GaAuTe2 (I-42d); PET-OMat-S (machine-learned potential); formation energy -0.24 eV/atom
Pt2MoS5Te (Cm); MACE-MPA-0 (machine-learned potential) (remark: doubtful: it includes the strain energy of another functional's geometry); formation energy -0.31 eV/atom
HfTa4C5 (tetratantalum hafnium pentacarbide) (I4/m); SCAN+rVV10 (remark: doubtful: it includes the strain energy of another functional's geometry); formation energy -0.75 eV/atom
Co7Rh3 (P-6m2); PET-OMat-S (machine-learned potential); formation energy 0.04 eV/atom